First-principles data

Ga1 N1 Zr3 [Cmcm, No. 63] was studied in MACE-MPA-0 (machine-learned potential), where its volume equals 17.0 Å³/atom.

Ca1 Sn2 Zn2 [Fmmm, No. 69] was studied in SG4, where its volume equals 22.8 Å³/atom.

Ca3 Ge2 In3 Rh1 [P$\bar{6}$2m, No. 189] was studied in r2SCAN+D3(BJ), where its volume equals 22.3 Å³/atom.

Within PBEsol, Cu3 Ga2 Sc1 [P6$_3$/mmc, No. 194] is found to have a volume of 14.2 Å³/atom.

ordered Sr$_{2.5}$Ca$_{0.5}$Sn$_5$ [Amm2, No. 38] was studied in SevenNet-0 (machine-learned potential), where its volume equals 31.5 Å³/atom.

Hg2 Mg1 S1 Se1 Te1 [Cm, No. 8] was studied in PBEsol, where its volume equals 28.5 Å³/atom.

Ag1 Ga1 Sr2 [P4/mmm, No. 123] was studied in PET-OMat-S (machine-learned potential), where its volume equals 29.9 Å³/atom.

Within r2SCAN+SOC, Au4 La1 [I4/mmm, No. 139] is found to have a volume of 21.5 Å³/atom.

Within LDA, chalcopyrite zinc silicon arsenide is found to have a volume of 21.2 Å³/atom.

Within PBEsol, ordered Ta$_{0.5}$Nb$_{0.5}$P$_2$ [P1, No. 1] is found to have a volume of 15.6 Å³/atom.

Cu1 Ni1 Si2 Zr1 [I$\bar{4}$m2, No. 119] was studied in PBEsol, where its volume equals 13.7 Å³/atom.

Within PBEsol, Ag2SiTe3 [Imm2] is found to have a volume of 29.5 Å³/atom.